| Crystal | Space group | Functional | Direct absorption onset at α = 1 μm⁻¹ [eV] | Theoretical absorption onset energy minus bandgap [eV] | Direct absorption onset at α = 10 μm⁻¹ [eV] | Coefficient of direct absorption for 589 nm light [per μm] | Photovoltaic efficiency limit of a 0.5 μm film from direct optical transitions [%] |
|---|---|---|---|---|---|---|---|
| K₃ReTeO₈ | #160 | r2SCAN shifted to the HSE06 gap | 4.97 | 0.15 | 5.57 | 0.00 | 0.0 |